First-principles data

| Compound | System | Method | Ir 6s component of the MO hosting the attached electron after anion rearrangement [%] | Ir 5d component of the MO hosting the attached electron after anion rearrangement [%] | RMS radius of the excess-electron orbital in the rearranged anion [Å] |
|---|---|---|---|---|---|
| gaseous Ir(Me-amd)(CO) | name: carbonyl(N,N'-dimethylacetamidinato)iridium | ωB97M-V//ωB97X-D3(BJ) | 46 | 45 | 1.7 |